1. α-quartz silicon dioxide (space group P3_221, trigonal), defect pair of a Si-site vacancy and a Li interstitial defect, charge -2, spin 1/2, about C1 symmetry, nucleus: Si with 4 O at 1.60 to 1.64 Å, 1.6 Å from the atom with the most spin: r²SCAN on HSE06 geometries (remark: HSE06, which gave the structure, may spread the hole too far; the isotropic part lacks core polarization) ²⁹Si a_iso 30.4 MHz, anisotropic ²⁹Si hyperfine constant b (A∥ = a + 2b) 1.26 MHz
2. transition state in the aqueous cleavage of the Nb-O bond of NbO(OH)2-ONbO(OH)2 (a cluster model of Nb2O5) by OH⁻, 3 further explicit waters, etchant at 1 mol/L, hydrolysis; at this point: Nb-O breaks: ωB97M-V/SMD//B3LYP-D4 Wiberg bond index (WBI) for the Nb-O bond to the departing group 0.05, net atomic charge of the niobium centre from intrinsic atomic orbitals 1.82 e, partial charge on the leaving oxygen from intrinsic atomic orbital analysis -0.83 e
3. TS of the protolysis MoCl5(g) + (CH3)2NNH2(g) → Mo(CH3N(CH3)NH)Cl4(g) + HCl(g), on the doublet potential energy surface: ωB97X-D3(BJ) forming H–Cl bond length 1.51 Å, Mayer bond index for the forming H-Cl bond 0.58
4. Si2Cl6 on a suspended single layer of MoS2, non-dissociative adsorption, θ = 0.72 nm⁻²: r²SCAN+rVV10 (remark: not checked against measurements) E_ads (negative for stable adsorption) -0.47 eV
5. aqueous etch step in which water, assisted by NH3, cleaves the Si-Si bond of the Si cluster model SiH2(SiH3)-SiH3, 1 M etchant, 3 more waters treated explicitly, associative channel: r²SCAN-D4/SMD//B3LYP-D4 (remark: this method missed its lab check) ΔG of the reactant complex vs. separated reactants (25 °C) 28.2 kJ/mol, activation free energy from the separated reactants to the first transition state (Si–O bond formation) at 25 °C 71.9 kJ/mol, relative free energy ΔG of the adduct IM1 at 25 °C (separated reactants taken as zero) 66.9 kJ/mol, Gibbs free energy of TS2 (Si–Si bond cleavage) relative to the separated reactants at 25 °C 83.2 kJ/mol, free energy of intermediate 2, with the bond cleaved and a new group on the centre, relative to the isolated reactants at 25 °C 69.5 kJ/mol, TS3 free energy referenced to the free reactants (H transfer, 25 °C) 64.4 kJ/mol
6. antipolar Pbca-Hf0.5Zr0.5O2 with 6.25% of the host cations replaced by scandium and 1.56% of the oxygen sites left vacant to compensate, in-plane lattice fixed to the polar phase's (001) plane at +3% biaxial strain, most stable orientation of this phase, one Hf15Zr15Sc2O63 special quasirandom structure: r2SCAN meta-GGA (remark: not checked against measurements) calculated E_gap (counting any defect levels) 4.07 eV
7. wurtzite-type GaN with scandium substituted on 8.33% of the cation sites, fully relaxed, single Ga44Sc4N48 SQS: r2SCAN meta-GGA (remark: not checked against measurements) ε11^S (static, ⊥ c) 9.90, static dielectric constant parallel to c at constant strain, ε∥^S 11.19
8. amorphous In-Ga-Zn oxide (In:Ga:Zn = 3:1:2), O atom (bonded to 1 In, 1 Ga and 2 Zn; 2.71 Å from the defect) at an O vacancy holding one H (charge +1; as H on metal; the missing O was bonded to 3 In; nearest metals In at 2.1 Å, In at 2.2 Å, In at 2.6 Å, Zn at 3.3 Å and Zn at 3.5 Å): HSE06 on r²SCAN geometries (remark: such values missed their lab check; a learned potential made the glass; the sign means little, as η is near 1) ¹⁷O quadrupolar coupling constant C_Q -3.89 MHz
9. adsorbed CH2CHCH on Si-terminated tetragonal WSi2(112): rev-vdW-DF2 shortest C–Si bond length between adsorbate and surface 1.84 Å, shortest C–W bond length between adsorbate and surface 2.43 Å, C–H bond distance in the adsorbate 1.10 Å, max. C-C bond length (adsorbate) 1.50 Å
10. clean Cu(111), ordered monolayer of the thiol C11H22S (R-SH → RS* + ½ H2, R = undec-10-enyl), packing density 5.21 molecules/nm², 2 per supercell: r²SCAN+rVV10 on rev-vdW-DF2 geometries (remark: not checked against measurements; without the metal adatoms that real thiolates bind) ΔE_rxn per molecule (vs uncoated surface + gas, negative if favourable) -2.20 eV
11. Si (space group Fd-3m), interstitial Ni at the 90° Shockley partial, Burgers vector 1/6⟨112⟩, line along ⟨110⟩, glide plane (111), core structure: glide set, with the double-period reconstruction, one defect per 15.4 Å of line: HSE06 on r²SCAN geometries (remark: not checked against measurements) stable q (core site, EF − EV = Eg/2) 0.00 e, stable q (bulk site, EF − EV = Eg/2) 0.00 e
12. bare α-Al2O3 (0001) substrate, surface Al atom (bonded to 3 O, and to Cl of the adsorbate; 0.4 Å above the adsorbate-free surface's top heavy atom; one of 3 alike) beside intact adsorbed ZrCl4, surface coverage 0.73 nm⁻²: HSE06 ΔSCF on r²SCAN+rVV10 geometries (remark: its lab check passed, but had no case like this; its calibration, in a metal, may not carry over) Al 2p3/2 XPS peak position on a binding-energy scale zeroed at the adsorbate-free surface's vacuum level and calibrated with one measured line 79.04 eV